When Ti5W4Al (P4/mmm) is calculated with PBEsol, the V/N is 15.6 A^3/atom.

When Ti3Se5Te (R3) is calculated with rev-vdW-DF2, the V/N is 22.4 A^3/atom.

When Y₆In₃O₂ (I4/mmm) is calculated with HISS, the V/N is 24.6 A^3/atom.

When Au₄Pb (I4/m) is calculated with HSE06 (remark: doubtful: it relaxed to a cell whose proportions differ from the given one's by over 8%), the V/N is 19.9 A^3/atom.